Simulation summary

Q: What does vdW-DF3-opt2 give for a freestanding sheet of Hf$_2$PtSe$_3$Te$_3$?
A: The ionization energy is 5.06 eV.